Simulation summary

Task: estimate the HSE06 result for Cu₂MoO₄ in Pn3̄m, cubic.
Answer: formation energy from the elements -1.28 eV/atom

Task: estimate the r2SCAN result for WOs3B6 in P-6m2.
Answer: formation energy from the elements -0.28 eV/atom

Task: estimate the r2SCAN result for RbNa₂Ba₂H₅Br₂ in I4/mmm, tetragonal.
Answer: formation energy from the elements -0.97 eV/atom

Q: What does r2SCAN+rVV10 give for BiAlO₄ in Cmmm, orthorhombic?
A: The formation energy from the elements is -1.91 eV/atom.

Task: estimate the r2SCAN result for Na₂ScInSe₄ in R3̄m, rhombohedral.
Answer: formation energy from the elements -1.43 eV/atom

Task: estimate the r2SCAN result for Ca₇Sc₂O₁₀ in C2/m, monoclinic.
Answer: formation energy from the elements -3.37 eV/atom

Q: What does r2SCAN give for CsBa2TaNb2O10 in P4/mmm?
A: The formation energy from the elements is -3.10 eV/atom.

Task: estimate the r2SCAN+rVV10 result for TaMoSe in P4/nmm.
Answer: formation energy from the elements -0.40 eV/atom